{"compound": "AgCdTeI", "space_group": "R3m, no. 160", "method": "r2SCAN+rVV10, averaged at 300 K", "mean hole effective mass m_h* [m_0]": 0.66}